ordered Sn0.4Si0.1Ge0.5 in #8, neutral Si-on-Sn antisite (site 2 of 4), 30-atom cell, from the pure elements by DFT-r2SCAN → defect formation enthalpy ΔH_f 0.16 eV
BaCu8P4 in P-1, (100) surface, 15.1 Å film by HISS → calculated VBM–CBM gap 0.00 eV
ZrGe5N8 in #82, neutral Ge-site vacancy (site 1 of 2), 28-atom cell by GW (G0W0@r2SCAN) → calculated largest spacing between adjacent energy levels near the Fermi level 0.891 eV, calculated energy separation between the highest filled and lowest empty states 0.891 eV
Al4Pt2Ru in #166, (10-11) face, 10.8 Å film by DFT-PBEsol → DOS near E_F (about ±0.2 eV) 0.394 states/eV per atom
Au4Sn2Sb in P21/m, Ga substituting for Au (7-fold site), 1 in 16 by OFR2 → DOS near E_F (about ±0.4 eV) 0.444 states/eV per atom
ordered Sn0.375Ge0.625 in #8, neutral Ge-site vacancy (site 2 of 5), 32-atom cell, Ge-rich by DFT-r2SCAN → defect formation enthalpy ΔH_f 1.59 eV
NiZrGe in #62, (100) face, 13.0 Å film by DFT-PBEsol → calculated VBM–CBM gap 0.00 eV
CsVSSe2 in P-1, (010) surface, 19.7 Å film by r2SCAN+rVV10 → EA 2.93 eV
Zn3Ni2IrZr3 in #189, (10-10) face, 12.2 Å film by DFT-r2SCAN → mean nearest-neighbour distance 2.561 Å, slab thickness between the outermost nuclei 10.53 Å, closest atom–atom distance 2.478 Å
Al2Ir2La, (100)-oriented slab, about 8 Å thick (on the ordered crystal's own axes), with Cd for the outermost Al by DFT (LDA) → work function 4.30 eV
BiScSb2Se6, neutral Sb-site vacancy (3-fold site) in a sheet, 20-atom cell, from the pure elements by DFT (LDA) (remark: doubtful: it includes the strain energy of another functional's geometry) → defect formation enthalpy ΔH_f 2.74 eV
BiAgSr in #62 by DFT-PBEsol → lattice parameter along the a axis 8.070 Å, lattice parameter b 4.928 Å, c 8.458 Å, ρ 7.987 g/cm³, mean nearest-neighbour distance 3.043 Å, closest atom–atom distance 2.885 Å